When a sheet of Zr2SeTe3 in P-3m1 (1 layer) is calculated with r²SCAN+D3(BJ), the DOS within ~0.2 eV of E_F is 0.145 states/eV per atom. When a neutral missing Se atom (v_Se) (site 1 of 3) in a sheet of ZrSnSe₄ (36-atom cell, from the pure elements) is calculated with r²SCAN+SOC (remark: doubtful: it includes the strain energy of another functional's geometry), the defect formation energy is 2.81 eV. We ran DD-r²SCANH on a Si-on-Se substitution (Si_Se) in kawazulite (Bi₂Te₂Se) (1 in 7) and found that its computed largest gap near E_F is 0.624 eV. Experimentally, Bi2Te2Se (R-3m) has a band gap of 0.3 eV (n-type). We ran PBEsol+DMFT on CrMoCN in P-3m1 and found that its maximum dynamically screened moment of a d shell in the paramagnetic state is 0.098 Bohr magnetons and its largest instantaneous d-shell magnetic moment is 1.874 Bohr magnetons. When the (112̄0) Pd₃AuSn₆ surface in R3̄m, No. 166 (8.8 Å film) is calculated with r²SCAN+SOC, the electron work function is 4.53 eV. When the (100) ordered In₀.₆Ga₀.₄Sb surface in I4̄m2, No. 119 (9.0 Å film) is calculated with HSE06, the computed smallest valence-to-conduction band gap at the same k-point is 1.050 eV. We ran PBEsol on Ni substituting for Al in LaGa6Al in P4/mmm (1 in 4) (remark: doubtful) and found that its ΔE_sub is -1.29 eV. When the (100) CaMnSb₂ surface in P4/nmm, No. 129 (10.7 Å film) is calculated with rev-vdW-DF2 (remark: not the ground state; doubtful: it includes the strain energy of another functional's geometry), the surface energy per unit area is 0.87 J/m^2.